Calculated properties

## GaAl4P4As [Imm2]
DFT-HSE06 results
calculated E_g (direct): 2.028 eV

## ZnSe [Pmmn]
DFT-HSE06 results
calculated E_g (direct): 2.356 eV
lab value: ZnSe (sphalerite, F-43m): band gap = 2.58 eV (at Γ)

## MgIn2Se4 [I-42m], (101) surface, 10.3 Å film
r2SCAN+SOC results
calculated E_g (direct): 1.556 eV

## LaInZnTe3 [P21/m]
DFT-HSE06 results
calculated E_g (direct): 1.235 eV
m_h* (harmonic average over directions): 0.427 m_0

## ZnMoN2 [P63/mmc], (11-20) surface, 7.2 Å film
HISS results
calculated E_g (direct): 1.122 eV

## AcLaS4, (010) thin film, ≈8-Å-thick layer, indices in the ordered crystal's lattice basis
DFT-PBEsol results
calculated E_g (direct): 1.579 eV

## Ru2IrO6 (10-11) surface [P-3m1], film thickness 11.2 Å
DFT-HSE06 results
remark: doubtful
calculated E_g (direct): 0.603 eV

## LiSeAsS [Cm], (010) surface, 7.9 Å film
DFT-r2SCAN results
calculated E_g (direct): 1.163 eV

## RuSe2 [C2/m], sheet, 2 layers
HSE06+D3(BJ) results
calculated E_g (direct): 0.960 eV

## KLiCu2Cl4 (001) surface [I222], film thickness 12.0 Å
DFT-HSE06 results
calculated E_g (direct): 3.900 eV

## Si7C (100) surface [I-42m], film thickness 5.2 Å
DFT-HSE06 results
calculated E_g (direct): 0.581 eV

## NaIrS2 (10-10) surface [P-3m1], film thickness 12.6 Å
HSEsol results
calculated E_g (direct): 1.262 eV